Simulation summary

a learned potential, on slabs that it relaxed and DFT didn't gives Heusler LaCu2In (face: (1 0 0)) an area-weighted surface energy of the Wulff shape (MLIP-relaxed slabs, no DFT relaxation) of 1.30 J m-2, a relative area of the predominant {hkl} family on the equilibrium crystal shape (ECS), from MLIP-optimized slabs without DFT reoptimization of 33 %, a flatness of the Wulff polyhedron based on surface slabs relaxed only with a machine-learned force field of 1, a Wulff shape elongation (MLIP-relaxed slabs, no DFT relaxation) of 1, a Wulff particle sphericity Ψ (surface slabs relaxed by a machine-learning force field, not DFT) of 0.98 and a Wulff area fraction of {100} from slabs relaxed with a machine-learned potential and not with DFT of 18 %.
a learned potential, on slabs that it relaxed and DFT didn't predicts that LiInF4 (space group Pbcn, no. 60) has an area-weighted surface energy of the Wulff shape (MLIP-relaxed slabs, no DFT relaxation) of 0.64 J m-2, a relative area of the predominant {hkl} family on the equilibrium crystal shape (ECS), from MLIP-optimized slabs without DFT reoptimization of 29 %, a flatness of the Wulff polyhedron based on surface slabs relaxed only with a machine-learned force field of 1.32, a Wulff shape elongation (MLIP-relaxed slabs, no DFT relaxation) of 1.16 and a Wulff particle sphericity Ψ (surface slabs relaxed by a machine-learning force field, not DFT) of 0.91.
a learned potential, on slabs that it relaxed and DFT didn't gives 2H-MoS2 an area-weighted surface energy of the Wulff shape (MLIP-relaxed slabs, no DFT relaxation) of 0.53 J m-2, a relative area of the predominant {hkl} family on the equilibrium crystal shape (ECS), from MLIP-optimized slabs without DFT reoptimization of 77 %, a flatness of the Wulff polyhedron based on surface slabs relaxed only with a machine-learned force field of 7.38, a Wulff shape elongation (MLIP-relaxed slabs, no DFT relaxation) of 1 and a Wulff particle sphericity Ψ (surface slabs relaxed by a machine-learning force field, not DFT) of 0.53.
a learned potential, on slabs that it relaxed and DFT didn't gives Na2Pd5AlI2Cl2 (space group I4/mmm, no. 139) (face: (0 0 1)) an area-weighted surface energy of the Wulff shape (MLIP-relaxed slabs, no DFT relaxation) of 0.20 J m-2, a relative area of the predominant {hkl} family on the equilibrium crystal shape (ECS), from MLIP-optimized slabs without DFT reoptimization of 81 %, a flatness of the Wulff polyhedron based on surface slabs relaxed only with a machine-learned force field of 7.76, a Wulff shape elongation (MLIP-relaxed slabs, no DFT relaxation) of 1, a Wulff particle sphericity Ψ (surface slabs relaxed by a machine-learning force field, not DFT) of 0.50 and a Wulff area fraction of {001} from slabs relaxed with a machine-learned potential and not with DFT of 81 %.